Computed values

Calculations on AgCu3Al2 (Cmmm) with r²SCAN+rVV10 yield a density of states within about 0.2 eV of the Fermi energy of 0.235 states/eV per atom.
Calculations on Sc$_3$HfSn$_2$C$_2$ (P3m1, No. 156) with DFT (r2SCAN) yield a room-temperature resistivity of 24.1 μΩ cm.
Calculations on TaSi$_4$C$_5$ (Cm, No. 8) with DFT (PBEsol) yield a mass per unit volume of 5.363 g/cm³, a mean NN distance of 1.770 Å, a lattice parameter along the a axis of 9.651 Å, a b-axis length of 2.915 Å, a cell parameter along the c axis of 8.296 Å and an angle β between the conventional lattice vectors a and c of 110.3 deg.
Calculations on TaMo$_6$ (R$\bar{3}$m, No. 166) ((0001) in-plane biaxial strain of -2%) with EAM (force field) yield a strain energy per atom of 16.92 meV per atom and a mean biaxial stress (tension positive) of -8.579 GPa.
With DFT (r2SCAN), we obtain for MgCu2SiSe4 (Pmn21) (+6.75% shear strain between [010] and [100]) (remark: without LO-TO splitting) a highest Γ-point phonon frequency of 413 cm⁻¹.
With DFT (r2SCAN), we obtain for trigonal BaSi2 (P-3m1) (at 6 GPa) a lattice parameter along the a axis of 3.965 Å, a cell parameter along the c axis of 5.124 Å, a mass per unit volume of 4.604 g/cm³, a mean NN distance of 2.649 Å, a minimum distance from Ba to its nearest neighbors of 3.232 Å and a first-shell Ba bond distance (max.) of 3.232 Å. Experimentally, BaSi2 (high-pressure form, EuGe2 type, P-3m1) has a = 4.047, c = 5.33 Å (X-ray diffraction) and a density of 4.26 g/cm³.
With SG4, we obtain for CuAl7 (Cmmm) a cell volume per atom of 15.4 Å^3/atom.
With DFT (PBEsol), we obtain for Sr$_3$SbBr$_3$ (Pm$\bar{3}$m, No. 221) a formation energy of -1.86 eV atom⁻¹.
With DFT (r2SCAN), we obtain for Ti$_2$AgNiAl$_2$ (P$\bar{6}$m2, No. 187) a density of states within about 0.2 eV of the Fermi energy of 0.895 states/eV per atom, an orientationally averaged unscreened plasma frequency of 4.207 eV, a Drude plasma frequency for light polarized in the basal plane of 2.477 eV, an unscreened plasma frequency along c of 6.391 eV, a direction-averaged ρλ of 9.894 10⁻¹⁶ Ω m² and a ρλ perpendicular to the c-axis of 26.84 10⁻¹⁶ Ω m².
With DFT (PBEsol), we obtain for Tl$_2$BaCd$_2$O$_4$ (C2/m, No. 12) (remark: without LO-TO splitting) a highest Γ-point phonon frequency of 491 cm⁻¹.
Calculations on CaSn$_2$ (Cmcm, No. 63) with DFT (LDA) yield a formation energy of -0.46 eV atom⁻¹.
Calculations on HfZrSi$_2$ (Amm2, No. 38) (same cell size and shape as HfZrGa$_2$) with MS2 yield a density of states within about 0.2 eV of the Fermi energy of 0.286 states/eV per atom and a mean Fermi velocity ⟨v$_F$⟩ of 4.306 10⁵ m/s.